Simulation summary

gaseous Ir(NH2)F5 was studied in ωB97X-D3(BJ), where its electric dipole moment equals 5.92 D.

A surface Ir atom (bonded to 9 Ir, and to W of the adsorbate; level with the adsorbate-free surface's top heavy atom) beside intact adsorbed WCl5 on bare Ir(111) (coverage 0.98 per nm²) was studied in r2SCAN on r2SCAN+rVV10 geometries, where its initial-state Bader charge of Ir (no core hole) equals -0.20 e and its Q_Bader of Ir (final state, incl. core-hole charge) equals -0.34 e.

Within rev-vdW-DF2, the surface reaction N(CH₃)₂_ad → CH₃NCH₂_ad + H_ad on Al-terminated Al₃Ta(110) in the presence of 8.6 coadsorbed O per nm² (slab cell with a surface area of 1.4 nm²) (remark: this method missed its lab check on clean surfaces' barriers; the surface itself rearranges; the layer rearranges into a lower form than its reference; the layer has a lower arrangement that the search missed; counts from the reactant's rearranged layer; the search may have missed a lower arrangement of the layer) is found to have a barrier height from the adsorbed reactant to the transition state of 1.64 eV.

Within r2SCAN+rVV10, Ca-doped wurtzite ZnS with Ca on 33.3% of cation sites (zero stress, single Zn₃₂Ca₁₆S₄₈ SQS, lowest-energy unconstrained switching path found, 48 f.u. reversed) (remark: not checked against measurements) is found to have a barrier height for polarization switching of 33.0 meV per formula unit.